Computed values

Calculations on cubic perovskite F<sub>3</sub>KV (start: r²SCAN) with G0W0@r2SCAN yield a band gap by G0W0 from r2SCAN of 4.86 eV, a least direct gap within one spin by G0W0 from r2SCAN of 5.00 eV, a splitting of the conduction edge between the spins by G0W0 from r2SCAN of 0.00 eV and a splitting of the valence edge between the spins by G0W0 from r2SCAN of 0.00 eV.

With r2SCAN, we obtain for B<sub>3</sub>BiSc<sub>4</sub> in P-1, No. 2 (remark: the magnetic order is undecided) a net moment of 0.0 μB/atom.

Calculations on Zn3MoO6 in P1 with r2SCAN yield a density of 5.52 g/cm³, an energy above competing phases of 53 meV/atom and a cohesive energy of 4.50 eV/atom.

Calculations on Al2RhSe5 in C2/m with r2SCAN+rVV10 yield a volume of 22 Å³/atom.